{"compound": "TiNbCo4Al2", "space_group": "P4/mmm, no. 123", "method": "RPA@PBEsol", "remark": "doubtful: it includes the strain energy of another functional's geometry", "E_mix (ref. TiCo2Al and NbCo2Al, both Fm-3m) [meV atom⁻¹]": 21.82}